Q: What does BEEF-vdW give for Al2O3S3Si2 (P1, #1) (remark: doubtful: the cell and its end members may not have kept one structure)?
A: The ΔH_mix relative to AlSiO3 (P-31m) and AlSiS3 (P-31m) is 107.8 meV per atom.